Simulation summary

When gaseous Fe(CO)3(PH3)⁺ (doublet, cation of: tricarbonyl(phosphine)iron) is calculated with ωB97X-D3(BJ) (remark: a ground state's spin is unsure), the zero-point energy is 1.452 eV.